Formula  Symmetry  Method  Cell volume per atom [Å3/atom]
Ag₂In₂Te₃Se  Pc, No. 7  PET-OMat-S (machine-learned potential)  33.5
Zn₂Cd₃STe₄  P1, No. 1  PET-MAD-S 1.6 (machine-learned potential)  30.3
Fe₁₀Co₁₂AlIn  C2/m, No. 12  PET-OMat-S (machine-learned potential)  11.8
Zn₂Cd₂SSeTe₂  Amm2, No. 38  Stillinger-Weber (force field)  27.2
Au2Sn3  P63/mmc  r2SCAN  24.3
Hf3Zr6N  Cmc21  r2SCAN  21.2
Hf2Zr2PtAu3  I4mm  PET-OMat-S (machine-learned potential)  19.6
BaCa₂Zn₁₁  Immm, No. 71  PBEsol  18.4
Al₂S₂Se  I4₁md, No. 109  PBEsol  24.0
Sc₂MnGaC  C2/m, No. 12  PBEsol  14.7
zinc gallium selenide  Fd3̄m, No. 227  GAM  24.0
Ir2Sb2SeS  P21  PBEsol  19.0
Sr2LaRh  R3m  PBEsol  38.1
CaSn₄Se₆  Cmm2, No. 35  PBEsol  26.8
Mg₂PbS₃  P3̄m1, No. 164  r2SCAN  20.5
B₇N₄P₃  Cm, No. 8  rVV10  12.1